Simulation summary

orthorhombic Ca₅F₂N₄Ta (space group Amm2, No. 38) by r²SCAN -> effective mass of electrons 1.10 m_0
FeO3 (space group C2/m) by r²SCAN+U+rVV10 -> effective mass of electrons 2.10 m_0
trigonal BiCsF₆Rb (space group P3̄1c, No. 163) by r²SCAN -> effective mass of electrons 28.00 m_0
triclinic Ag₂RhSe₆V₂ (space group P1̄, No. 2) by r²SCAN -> effective mass of electrons 2.40 m_0
tetragonal F₆NaNiRb₂ (space group I4/mmm, No. 139) by r²SCAN+U -> effective mass of electrons 5.10 m_0
monoclinic O₆OsSrTi (space group C2, No. 5) by r²SCAN -> effective mass of electrons 8.40 m_0
triclinic Ag₂GeNiS₄ (space group P1, No. 1) by r²SCAN -> effective mass of electrons 3.90 m_0
K6Co3Cl14 (space group P1) by r²SCAN+U+rVV10 -> effective mass of electrons 45.00 m_0